{"compound": "polar orthorhombic (Pca2_1) ZrO₂, La on 3.12% of cation sites, Sc on 3.12% of cation sites, compensating O vacancies on 1.56% of O sites", "system": "stress-free, one quasi-random Zr30LaScO63 cell", "method": "r2SCAN", "remark": "not checked against measurements", "a lattice parameter [Å]": 5.293, "lattice parameter b [Å]": 5.079, "c lattice parameter [Å]": 5.120}
{"compound": "layered hexagonal (held flat) GaN with Ca on 16.7% of the cation sites and Hf on 16.7% of the cation sites", "system": "clamped to the wurtzite phase's (0001) plane at -2% biaxial strain, one quasi-random Ga32Ca8Hf8N48 cell", "method": "r2SCAN", "remark": "not checked against measurements", "a lattice parameter [Å]": 3.288, "c lattice parameter [Å]": 5.499}
{"compound": "magnesium aluminate", "space_group": "No. 227", "system": "spinel structure", "method": "PBEsol", "unit-cell parameter a [Å]": 8.107, "expt.": "a = 8.086 Å (spinel)"}
{"compound": "(Sc, Li) co-doped rutile TiO₂ (1 Ti-site Sc and 1 interstitial Li in 16 f.u.)", "system": "lowest arrangement found, stress-free, space group P1, the ideal rutile cell's axes a ≤ b", "method": "LDA", "remark": "not checked against measurements; the rutile cell can't hold a distortion that may lower it", "unit cell parameter a [Å]": 4.550, "b [Å]": 4.616, "unit cell parameter c [Å]": 2.929, "Vf.u. [Å³]": 30.76, "largest deviation of α, β or γ from 90° [deg]": 0.2}
{"compound": "planar-constrained hexagonal h-Zn₀.₆₇Mg₀.₃₃O doped with Zr on 4.17% of cation sites and charge-balanced by 4.17% cation vacancies", "system": "stress-free, one quasi-random Zn28Mg16Zr2O48 cell", "method": "LDA", "remark": "not checked against measurements", "a lattice parameter [Å]": 3.415, "c lattice parameter [Å]": 4.335}
{"compound": "Sr₅Ti₄O₁₃ in the Ruddlesden-Popper structure with 2 substitutional Ba on the Sr sublattice per 2-formula-unit cell", "system": "lowest arrangement found, stress-free, space group Cm, the ideal Ruddlesden-Popper cell's axes a ≤ b", "method": "r²SCAN+rVV10", "remark": "not checked against measurements", "unit cell parameter a [Å]": 3.918, "b [Å]": 3.918, "unit cell parameter c [Å]": 36.040, "Vf.u. [Å³]": 276.56, "mean interoctahedral B–X–B bond angle [deg]": 177.8}
{"compound": "sphalerite-type Al₀.₆₇Sc₀.₃₃N with 4.17% Zn occupancy of the cation sites and 4.17% O occupancy of the anion sites", "system": "stress-free, one quasi-random Al30Sc16Zn2N46O2 cell", "method": "r2SCAN", "remark": "not checked against measurements", "a lattice parameter [Å]": 4.544}
{"compound": "scandium trialuminide", "space_group": "No. 221", "system": "L12 structure, under a constant hydrostatic tension of 2 GPa", "method": "r2SCAN", "unit-cell parameter a [Å]": 4.113, "expt.": "Al3Sc (Cu3Au type, Pm-3m) at ambient pressure: a = 4.1 Å"}
{"compound": "Au₂InLu₂", "space_group": "No. 127", "method": "r2SCAN", "remark": "the lattice has imaginary phonons at 295 K in one or more functionals", "unit-cell parameter a [Å]": 7.7984}
{"compound": "planar-constrained hexagonal h-AlN doped with Zr on 6.25% of cation sites and charge-balanced by 2.08% cation vacancies", "system": "clamped to the wurtzite phase's (0001) plane at +1% biaxial strain, one quasi-random Al44Zr3N48 cell", "method": "r²SCAN+rVV10", "remark": "not checked against measurements", "a lattice parameter [Å]": 3.180, "c lattice parameter [Å]": 4.385}
{"compound": "perovskite-phase BaZrO₃ with Y occupying 1 of the Zr sites and F occupying 1 of the O sites in 8 formula units", "system": "lowest arrangement found, stress-free, space group Cm, pseudocubic axes a ≤ b ≤ c", "method": "r²SCAN+rVV10", "remark": "not checked against measurements", "unit cell parameter a [Å]": 4.212, "b [Å]": 4.214, "unit cell parameter c [Å]": 4.214, "Vf.u. [Å³]": 74.81, "mean interoctahedral B–X–B bond angle [deg]": 170.3, "largest deviation of α, β or γ from 90° [deg]": 0.1}
{"compound": "AlN, layered hexagonal, buckling suppressed by constraint, cation-site dopants Ca (8.33%) and Zr (8.33%)", "system": "clamped to the wurtzite phase's (0001) plane at +2% biaxial strain, one quasi-random Al40Ca4Zr4N48 cell", "method": "r²SCAN+rVV10", "remark": "not checked against measurements", "a lattice parameter [Å]": 3.271, "c lattice parameter [Å]": 4.453}
{"compound": "Ca/Hf co-substituted wurtzite Al₀.₆₇Sc₀.₃₃N with cation-site fractions of 4.17% Ca and 4.17% Hf", "system": "stress-free, one quasi-random Al28Sc16Hf2Ca2N48 cell", "method": "r²SCAN+rVV10", "remark": "not checked against measurements", "a lattice parameter [Å]": 3.314, "c lattice parameter [Å]": 5.016}
{"compound": "cubic zinc-blende GaN with 4.17% of the cations substituted by Be and 4.17% by Ti", "system": "stress-free, one quasi-random Ga44Be2Ti2N48 cell", "method": "r2SCAN", "remark": "not checked against measurements", "a lattice parameter [Å]": 4.484}
{"compound": "Li/Zr co-doped rocksalt GaN with 8.33% Li and 16.7% Zr on the cation sites", "system": "stress-free, one quasi-random Ga36Zr8Li4N48 cell", "method": "r²SCAN+rVV10", "remark": "not checked against measurements", "a lattice parameter [Å]": 4.307}
{"compound": "AlN, layered hexagonal, buckling suppressed by constraint, cation-site dopants In (8.33%) and La (8.33%)", "system": "stress-free, one quasi-random Al40In4La4N48 cell", "method": "r2SCAN", "remark": "not checked against measurements", "a lattice parameter [Å]": 3.396, "c lattice parameter [Å]": 4.450}